Ta3W3Mo2 (space group Cmm2) by HSEsol -> theoretical band gap 0.0 eV
Zn6Hg2S6TeSe (space group Imm2), +1.6% biaxial strain in the (001) plane, other dimensions held by HSE06 -> theoretical band gap 1.6 eV
Ag2Zn2AlGaSe6 (space group P1, no. 1), uniaxial [010] strain of -3% by HSE06 -> theoretical band gap 1.3 eV
MnIrCoPb (space group F-43m, no. 216) by r2SCAN -> theoretical band gap 0.0 eV
Co6ZnGe (space group P4/mmm, no. 123), FM spin arrangement by HSE06 -> theoretical band gap 0.0 eV
HfZr2CrC4 (space group P1), Cm order by HSE06 -> theoretical band gap 0.0 eV
HfRuGe (space group Pnma, no. 62), (100) plane strained biaxially by -1% by r2SCAN -> theoretical band gap 0.0 eV
inverse Heusler Mn2CoGe (space group F-43m, no. 216), -2.25% (001) biaxial strain, out-of-plane dimension fixed by PBEsol -> theoretical band gap 0.0 eV
ZrPbTe4 (space group Cmc21), at 1.5 GPa by OFR2 (remark: doubtful: the gap is so narrow that the bands may be crossed or inverted) -> theoretical band gap 0.1 eV
p-chloranil (C6Cl4O2), (001) plane strained biaxially by -1.5% by DSH -> theoretical band gap 4.3 eV
La4IrRh3Au2 (space group Cm), +1.5% uniaxial strain along [100] by HSE06 -> theoretical band gap 0.0 eV
Sc2HfZr3Zn6 (space group I4mm, no. 107), (001) plane strained biaxially by -2% by HISS -> theoretical band gap 0.0 eV
Hf4TiVN4 (space group Cm) by PBEsol+DMFT -> theoretical band gap 0.0 eV
InBi4Se7 (space group P-3m1, no. 164) by r²SCAN+rVV10 -> theoretical band gap 0.0 eV
Sn9Ge3Si8 (space group C2, no. 5), uniaxially strained by +2% along [001], zero transverse strain by r²SCAN+rVV10 -> theoretical band gap 0.0 eV
SnSi4C3Ge2 (space group Imm2), +1% biaxial strain in the (100) plane by GFN1-xTB (tight binding) -> theoretical band gap 0.0 eV
WTi2Se6 (space group P-6m2, no. 187) by PBEsol+DMFT -> theoretical band gap 0.0 eV
MgGeIn2O5 (space group P3m1) by HSE06 -> theoretical band gap 2.0 eV
WSTe (space group Aem2) by r²SCAN+rVV10 -> theoretical band gap 0.0 eV
SiBr4 (silicon tetrabromide) (space group I-43m, no. 217), under 0.5 GPa pressure by r²SCAN+D3(BJ) -> theoretical band gap 4.5 eV
In2ScB2N5 (space group R3m, no. 160) by PBEsol -> theoretical band gap 0.8 eV
MgTeMoO6 (space group P21212), +1% biaxial strain in the (001) plane by DD-r²SCANH -> theoretical band gap 4.9 eV
Pb3SnCd2Te6 (space group P3m1, no. 156) by v2-sregTM -> theoretical band gap 0.2 eV
Ti5Al4 (space group P63/mcm, no. 193), in the unit cell of Zr5Al4 by r2SCAN -> theoretical band gap 0.0 eV